Calculated properties

compound; symmetry; system; method; remark; transition level above valence band (+6/+5) [eV]; transition level below conduction band (+6/+5) [eV]; transition level above valence band (+5/+4) [eV]; transition level below conduction band (+5/+4) [eV]
Ta3N5 (tantalum(V) nitride); Cmcm, #63; Ru interstitial (Ru(i)); r2SCAN with HSE06 band edges; "a lower state may be missing; less sure for a partly filled d or f shell; a charge may not be stable; an unsure finite-size correction"; 0.01; 2.26; 0.28; 1.99